First-principles data

* Hf2ZrS6 (C2/m), +1% biaxial strain in the (001) plane: PBE+D3(BJ) longest Hf–neighbour distance in the first coordination sphere 2.545 Å, relative change in the (001) interplanar spacing -0.398 %
* HfNbTi2Si4 (#47), biaxial ε∥ = -0.75%, (100) plane: PBEsol longest Hf–neighbour distance in the first coordination sphere 2.945 Å, relative change in the (100) interplanar spacing 0.736 %
* HfZrO4 (Pmmn): PBEsol longest Hf–neighbour distance in the first coordination sphere 2.062 Å
* HfSnO4 (#65), biaxial ε∥ = +0.5%, (001) plane: PBEsol longest Hf–neighbour distance in the first coordination sphere 2.102 Å, relative change in the (001) interplanar spacing -0.325 %
* ZrHf2TiS8 (#21), under uniaxial strain of +2% in the [001] direction: PBE longest Hf–neighbour distance in the first coordination sphere 2.534 Å, strain averaged over the two transverse directions -0.828 %
* W4Hf3Si5 (#8), biaxial ε∥ = +1.5%, (001) plane: PBE longest Hf–neighbour distance in the first coordination sphere 3.627 Å, relative change in the (001) interplanar spacing -1.178 %
* MgHf2O5 (#63), biaxial ε∥ = -0.5%, (010) plane: PBEsol longest Hf–neighbour distance in the first coordination sphere 2.225 Å, relative change in the (010) interplanar spacing 0.402 %
* SnHfS3 (#62), under uniaxial strain of -3% in the [010] direction: PBEsol longest Hf–neighbour distance in the first coordination sphere 2.551 Å, strain averaged over the two transverse directions 0.841 %
* HfZr3O8 (C2/m), at 16 GPa: r2SCAN longest Hf–neighbour distance in the first coordination sphere 2.150 Å, volume change -5.299 %
* HfTi2IrSi4 (#6), biaxial ε∥ = +1.2%, (001) plane: r2SCAN longest Hf–neighbour distance in the first coordination sphere 2.810 Å, relative change in the (001) interplanar spacing -1.430 %
* Hf3Nb2Mo3N8 (Pm), +3% uniaxial strain along [100]: PBEsol longest Hf–neighbour distance in the first coordination sphere 2.304 Å, strain averaged over the two transverse directions -0.767 %
* monoclinic HfO2, biaxial ε∥ = +2.4%, (001) plane: r2SCAN longest Hf–neighbour distance in the first coordination sphere 2.273 Å, relative change in the (001) interplanar spacing -2.033 %
* SnHfSi2O8 (#44), biaxial ε∥ = -0.8%, (001) plane: r2SCAN longest Hf–neighbour distance in the first coordination sphere 2.066 Å, relative change in the (001) interplanar spacing 0.449 %
* HfTa4C5 (#12), under uniaxial strain of -0.8% in the [010] direction: PBEsol longest Hf–neighbour distance in the first coordination sphere 2.260 Å, strain averaged over the two transverse directions 0.191 %
* HfPtSe4 (P2/m), +2% biaxial strain in the (100) plane: PBE+D3(BJ) longest Hf–neighbour distance in the first coordination sphere 2.685 Å, relative change in the (100) interplanar spacing -2.028 %
* BaSrHfTiO6 (#25): LDA longest Hf–neighbour distance in the first coordination sphere 2.047 Å
* YHf2Zr (#25): PBEsol longest Hf–neighbour distance in the first coordination sphere 3.397 Å
* orthorhombic perovskite CaHfO3, biaxial ε∥ = +1.5%, (100) plane: LDA longest Hf–neighbour distance in the first coordination sphere 2.082 Å, relative change in the (100) interplanar spacing -1.045 %
* HfSSe (#11), under uniaxial strain of -1.6% in the [001] direction: PBE+D3(BJ) longest Hf–neighbour distance in the first coordination sphere 2.674 Å, strain averaged over the two transverse directions 0.292 %
* Hf6CN3 (#6), biaxial ε∥ = +1.5%, (100) plane: r2SCAN longest Hf–neighbour distance in the first coordination sphere 2.320 Å, relative change in the (100) interplanar spacing -0.656 %
* Hf3ZrO8 (#65), at 15 GPa: r2SCAN longest Hf–neighbour distance in the first coordination sphere 2.152 Å, volume change -4.830 %
* HfZrTi2O8 (#6), biaxial ε∥ = -0.8%, (001) plane: PBE longest Hf–neighbour distance in the first coordination sphere 2.108 Å, relative change in the (001) interplanar spacing 1.305 %
* Hf5TaN6 (Amm2): PBE longest Hf–neighbour distance in the first coordination sphere 2.294 Å
* alpha-HfNBr: PBE+D3(BJ) longest Hf–neighbour distance in the first coordination sphere 2.128 Å